Simulation summary

With HSE06 on r2SCAN geometries (VASP), we obtain for the lithium interstitial at the (0001)-plane quadruple Shockley fault (4SSF) with stacking sequence (4,4) in hexagonal SiC (P6₃mc, No. 186) (polytype 4H, Zhdanov indices listed towards the silicon face, defect charge +1, with respect to its most favourable bulk site on whichever side of the polar fault is lower in energy) (remark: not checked against measurements; uncertain by about 0.01 eV from the potential step across the fault) an E_site (2.2 Å from the fault midplane toward the anion face, neighbors: 4 C) of 0.123 eV and an E_site (4.7 Å from the fault midplane toward the anion face, neighbors: 4 C) of 0.065 eV.